Computed values

We ran PBEsol on monoclinic ZnWO₄ (P = 20 GPa) (remark: doubtful) and found that its hole mass (harmonic mean over directions) is 2.053 m_e.

When ZrTiGe2O8 (space group I-4) (+2.4% biaxial strain in the (001) plane) is calculated with optB86b-vdW, the hole mass (harmonic mean over directions) is 0.994 m_e.

We ran r2SCAN on Ca₃MgZn₂N₂P₂ (space group Pm) and found that its hole mass (harmonic mean over directions) is 0.305 m_e and its median energy of the optical transitions is 4.409 eV.

When YAlCO (space group R3̄m) is calculated with vdW-DF-C09, the hole mass (harmonic mean over directions) is 0.397 m_e.

We ran r2SCAN+D3(BJ) on C7H8S (space group P21) (+3.6% biaxial strain in the (010) plane) and found that its hole mass (harmonic mean over directions) is 5.256 m_e, its energy relative to the unstrained cell is 0.543 meV/atom and its mean in-plane stress, positive in tension is 0.201 GPa.

We ran rVV10 on C12H10Br2ZnN2O4 (space group P-1) and found that its hole mass (harmonic mean over directions) is 0.994 m_e, its shear modulus (Hill average) is 6.31 GPa, its Young's modulus (Hill average) is 16.97 GPa and its Poisson's ratio (Hill average) is 0.344.

When NaNbWO₆ (space group P4̄2₁m) is calculated with PBEsol, the hole mass (harmonic mean over directions) is 3.523 m_e.

When Hg₂SiTe₄ (space group I4̄2m) is calculated with PBEsol, the hole mass (harmonic mean over directions) is 0.151 m_e, the shear modulus (Hill average) is 12.64 GPa, the Young's modulus (Hill average) is 32.59 GPa, the elastic constant C11 is 40.95 GPa and the elastic constant C12 is 14.06 GPa.

We ran PBEsol on Sr₂CaGa₂P₄ (space group P1) (+0.5% uniaxial strain parallel to [100]) and found that its hole mass (harmonic mean over directions) is 0.302 m_e, its energy relative to the unstrained cell is 0.088 meV/atom and its uniaxial stress, positive in tension is 0.301 GPa.

We ran PBEsol on Zn₂Pb₂GeO₈ (space group C2/m) (using the Zn₂Sn₂GeO₈ cell parameters) (remark: doubtful) and found that its hole mass (harmonic mean over directions) is 4.402 m_e.

When PbSn₄O₉ (space group C2) is calculated with PBEsol, the hole mass (harmonic mean over directions) is 1.847 m_e.

When a sheet of AgP2BiSe6 is calculated with PBEsol, the hole mass (harmonic mean over directions) is 0.880 m_e.

We ran optB88-vdW on KInMo2O8 (space group P-3m1) (remark: doubtful) and found that its hole mass (harmonic mean over directions) is 2.955 m_e.

We ran GLLB-SC on Cd₆TiO₈ (space group Fm3̄m) (P = 4 GPa) (remark: doubtful: the differences between the cells may be largely numerical noise or rounding) and found that its hole mass (harmonic mean over directions) is 0.985 m_e.

When CsRhS₂ (space group R3m) is calculated with r2SCAN+rVV10, the hole mass (harmonic mean over directions) is 1.197 m_e.

When NiAg₂Mn₂O₆ (space group R3) (P = 2 GPa) is calculated with PBEsol (remark: doubtful), the hole mass (harmonic mean over directions) is 3.639 m_e.

When In₃Al₂PSb₄ (space group C2) ((001) plane strained biaxially by +3%) is calculated with SCAN (remark: doubtful: the gap is so narrow that the bands may be inverted), the hole mass (harmonic mean over directions) is 0.054 m_e.

When InGa₂Al₄N₇ (space group R3m) is calculated with PBEsol, the hole mass (harmonic mean over directions) is 0.728 m_e.

We ran r2SCAN+D3(BJ)-ATM on C₄HN₅ (space group P2₁/c) (+1.5% uniaxial strain parallel to [100]) and found that its hole mass (harmonic mean over directions) is 6.105 m_e, its energy relative to the unstrained cell is 0.098 meV/atom and its uniaxial stress, positive in tension is 0.182 GPa.

When NaAu₃ZrTe₄ (space group P4̄2m) ((100) plane strained biaxially by -1.2%) is calculated with PBEsol (remark: doubtful), the hole mass (harmonic mean over directions) is 0.593 m_e.

When FrLi₃S₂ (space group P3̄m1) is calculated with r2SCAN, the hole mass (harmonic mean over directions) is 2.766 m_e.

When Se (space group C222₁) is calculated with TASK, the hole mass (harmonic mean over directions) is 0.892 m_e. Experiment gives Se (trigonal, P3121) a hole mass of 1.4 m_e (density-of-states).

When CH₃N₃O₂Se (space group P1̄) is calculated with HISS (remark: doubtful), the hole mass (harmonic mean over directions) is 3.608 m_e.

When Ba₂ZnF₆ (space group I4/mmm) (-3% biaxial strain parallel to (110), zero out-of-plane strain) is calculated with PBEsol (remark: doubtful), the hole mass (harmonic mean over directions) is 4.057 m_e.